Relaxed structures from a DFT study of the aqueous oxidation of the Ge-Ge bond of Ge(GeH3)2(OH)-GeH3 (a cluster model of germanium) by H2SO5; 3 further explicit waters, its parts already together, one-step oxidation

They can include metastable forms and fragments. Learned potentials proposed many of the starting structures.

The reactants' complex (4 Ge, 18 H, 9 O and 1 S atoms, singlet), relaxed in B3LYP-D4 in a continuum of water:
32
pbc="F F F"
O 0.561 1.083 -1.069
Ge -1.102 1.804 -0.359
Ge -1.922 2.965 -2.346
Ge -0.286 3.216 1.463
Ge -2.433 -0.15 0.285
O 0.547 -1.732 2.696
O 0.81 -0.593 1.858
S 2.439 -0.333 1.726
O 2.932 -0.036 3.051
O 2.395 0.812 0.82
O 3.003 -1.54 1.139
O 1.728 -2.853 -0.928
O -0.271 -3.433 0.861
O 0.343 -1.057 -2.406
H 0.467 0.207 -1.618
H -2.083 1.954 -3.497
H -3.287 3.597 -2.021
H -0.925 4.064 -2.759
H -1.402 4.218 1.811
H 0.966 3.978 0.993
H 0.046 2.363 2.698
H -3.919 0.223 0.117
H -2.106 -1.335 -0.644
H -2.169 -0.547 1.746
H 1.272 0.943 -0.381
H 2.296 -2.395 -0.267
H 2.289 -3.517 -1.356
H -0.583 -1.342 -2.343
H -1.095 -3.086 0.483
H 0.401 -3.327 0.145
H 0.228 -2.407 2.012
H 0.859 -1.747 -1.912

The products' complex (4 Ge, 18 H, 9 O and 1 S atoms, singlet), relaxed in B3LYP-D4 in a continuum of water:
32
pbc="F F F"
O -0.754 -1.106 -0.329
Ge 0.264 -0.274 -1.591
Ge -1.128 0.165 -3.558
Ge 2.347 -1.547 -1.672
Ge 1.196 2.886 -1.545
O 0.61 1.334 -0.761
O -0.661 -1.646 3.252
S 0.583 -2.174 2.68
O 1.15 -3.279 3.428
O 1.56 -1.094 2.43
O 0.221 -2.791 1.276
O 0.767 1.281 1.735
O -2.915 0.331 0.37
O -1.597 0.871 2.729
H -1.596 -0.624 -0.101
H -2.338 1.019 -3.14
H -1.605 -1.185 -4.122
H -0.301 0.909 -4.62
H 3.082 -1.385 -0.331
H 2.031 -3.03 -1.929
H 3.217 -0.996 -2.815
H 2.488 2.549 -2.304
H 0.076 3.357 -2.483
H 1.423 3.823 -0.354
H -0.194 -2.084 0.639
H 1.127 0.367 1.99
H -0.174 1.291 2.111
H -1.348 -0.037 3.031
H -2.597 0.587 1.266
H -3.726 -0.177 0.522
H 0.698 1.305 0.686
H -1.909 1.351 3.512

The products' complex (4 Ge, 18 H, 9 O and 1 S atoms, singlet), relaxed in B3LYP-D4 in a continuum of water:
32
pbc="F F F"
O 1.071 0.237 -1.169
Ge 0.427 -1.422 -0.809
Ge -1.099 -1.974 -2.636
Ge 2.236 -2.811 0.085
Ge -0.337 -0.678 2.475
O -0.722 -1.1 0.68
O -2.569 1.817 -1.256
S -1.459 2.669 -0.806
O -0.225 2.354 -1.746
O -1.714 4.083 -1.019
O -1.045 2.33 0.56
O 2.967 1.024 0.538
O 1.431 3.023 1.571
O -3.071 -0.48 0.041
H 1.808 0.513 -0.551
H -0.27 -2.632 -3.75
H -1.747 -0.675 -3.134
H -2.159 -2.95 -2.104
H 3.259 -3.012 -1.043
H 2.872 -2.071 1.273
H 1.645 -4.157 0.532
H -1.597 0.066 2.913
H 0.931 0.166 2.405
H -0.142 -2.044 3.136
H -1.708 -0.874 0.411
H 0.24 1.467 -1.506
H 2.457 1.737 1.001
H 3.046 0.306 1.185
H 0.529 2.806 1.237
H 1.344 3.034 2.536
H -2.944 0.363 -0.467
H -3.454 -1.113 -0.587

An intermediate (4 Ge, 18 H, 9 O and 1 S atoms, singlet), relaxed in B3LYP-D4 in a continuum of water:
32
pbc="F F F"
O -0.48 2.121 -2.691
Ge -0.422 0.642 -1.208
Ge -1.495 -1.054 -2.601
Ge 2.014 0.643 -0.941
Ge -1.773 1.981 0.333
O -0.517 -1.054 0.594
O 0.443 -2.092 0.331
S -0.193 -3.585 0.738
O 0.931 -4.407 0.342
O -0.436 -3.523 2.175
O -1.4 -3.742 -0.044
O 0.401 0.019 2.736
O 0.542 4.288 -1.652
O 1.305 -2.241 3.922
H -0.078 2.987 -2.353
H -0.55 -2.251 -2.792
H -1.804 -0.42 -3.971
H -2.803 -1.518 -1.939
H 2.388 0.515 0.546
H 2.64 -0.523 -1.729
H 2.558 1.976 -1.49
H -2.573 1.054 1.263
H -2.736 2.851 -0.495
H -0.855 2.889 1.173
H -0.006 1.887 -3.507
H 0.785 -0.735 3.257
H 1.156 0.573 2.485
H 0.722 -2.811 3.374
H -0.016 4.546 -0.899
H 1.381 4.008 -1.251
H -0.152 -0.628 1.457
H 1.025 -2.395 4.837

An intermediate (4 Ge, 18 H, 9 O and 1 S atoms, singlet), relaxed in B3LYP-D4 in a continuum of water:
32
pbc="F F F"
O 2.656 -0.438 0.373
Ge 0.598 -1.042 0.958
Ge 1.558 -2.94 2.163
Ge -0.074 -1.437 -1.357
Ge 0.326 1.042 2.203
O -0.459 1.759 -3.752
O -1.623 1.661 -2.917
S -1.385 2.513 -1.496
O -2.652 2.213 -0.851
O -0.228 1.898 -0.87
O -1.197 3.894 -1.88
O -3.345 -0.006 0.725
O -1.467 -1.687 1.559
O 2.502 1.748 -1.117
H 3.114 -1.131 -0.131
H 2.61 -3.628 1.27
H 0.458 -3.956 2.526
H 2.245 -2.454 3.454
H 0.808 -0.628 -2.326
H -1.554 -1.079 -1.563
H 0.122 -2.938 -1.657
H 1.351 2.097 1.756
H 0.573 0.71 3.692
H -1.104 1.582 2.053
H 0.021 0.934 -3.536
H 1.529 1.89 -1.136
H -3.993 -0.475 0.177
H -3.04 0.743 0.168
H -2.172 -1.043 1.249
H -1.577 -1.764 2.52
H 2.751 1.587 -2.04
H 2.647 0.375 -0.22
